{"formula": "Ba4PdO6", "sg": "R-3c", "xc": "MACE-MPA-0 (machine-learned potential)", "average volume per atom [Å³/atom]": 18}
{"formula": "GaBP2", "sg": "#160", "xc": "PBE+D4", "single-crystal elastic constant C13 [GPa]": 46.61, "single-crystal elastic constant C33 [GPa]": 286.2, "single-crystal elastic constant C44 [GPa]": 78.04, "Poisson's ratio (Voigt–Reuss–Hill average)": 0.193, "Vickers hardness HV from an empirical formula [GPa]": 12.63, "longitudinal wave velocity of the polycrystalline aggregate [km/s]": 7.616}
{"formula": "SiC", "sg": "#187", "case": "uniaxial strain ∥ [1-100]: +2%", "xc": "DFT (PBEsol)", "electron effective mass [m₀]": 0.39, "measured": "unstrained SiC (α, wurtzite, P63mc): electron mass 0.6 m_e"}
{"formula": "La2Sc2InN5", "sg": "#12", "xc": "PET-OMat-S (machine-learned potential)", "bulk modulus [GPa]": 130}
{"formula": "B2 VRu", "xc": "DFT (PBE)", "DOS within ~0.2 eV of EF [states/eV per atom]": 1.641, "mean Fermi velocity ⟨vF⟩ [10⁵ m/s]": 2.952, "direction-averaged ωp [eV]": 5.821, "direction-averaged ρλ [10⁻¹⁶ Ω m²]": 5.149}
{"formula": "HfO2", "sg": "P42/nmc", "case": "+2% biaxial strain in the (001) plane, other dimensions held", "xc": "DFT (PBE)", "minimum optical phonon frequency ω_min at the Γ point (imaginary modes negative) [1/cm]": -75.79, "average ε∞": 5.040, "n∞ (orientational average)": 2.245, "birefringence Δn (ne − no)": -0.165, "measured": "unstrained HfO2 (phase not stated): electronic permittivity 4 (refractive index squared), refractive index 1.95 (infrared)"}
{"formula": "WMoO6", "sg": "#11", "xc": "DFT (PBE)", "calculated Eg (direct) [eV]": 0.219}
{"formula": "ZnCl2", "case": "2D sheet", "xc": "DFT (PBEsol)", "directionally averaged hole effective mass (harmonic mean) [m₀]": 1.078}
{"formula": "Ir3Ga", "sg": "#221", "xc": "MACE-MPA-0 (machine-learned potential)", "E_form [eV per atom]": -0.1}
{"formula": "dyscrasite (Ag3Sb)", "sg": "#25", "xc": "PET-MAD-S 1.6 (machine-learned potential)", "minimum optical phonon frequency ω_min at the Γ point (imaginary modes negative) [1/cm]": 45.92}
{"formula": "GeSi2O6", "sg": "#21", "case": "+2% isotropic strain within the (100) plane", "xc": "optB88-vdW", "electron effective mass [m₀]": 0.54}
{"formula": "TiNbO4", "sg": "#65", "xc": "DFT (PBE)", "average volume per atom [Å³/atom]": 11}
{"formula": "Pb3Hg3S3TeSe2", "sg": "#157", "xc": "AM05", "E_form [eV per atom]": -0.3}
{"formula": "Zn6WTeN8", "sg": "#6", "case": "+2.4% strain along the [001] axis, no transverse cell relaxation", "xc": "DFT (PBEsol)", "mean distance to the closest neighbouring atom [Å]": 1.968, "minimum first-shell coordination distance d_min of N [Å]": 1.873, "maximum first-shell bond length around nitrogen [Å]": 2.083}
{"formula": "Al6P5As", "sg": "#8", "xc": "GFN1-xTB (tight binding)", "remark": "without LO-TO splitting", "maximum zone-center phonon frequency (no LO-TO splitting) [1/cm]": 426}
{"formula": "RhAl3", "sg": "#123", "xc": "DFT (PBEsol)", "minimum optical phonon frequency ω_min at the Γ point (imaginary modes negative) [1/cm]": 102.7}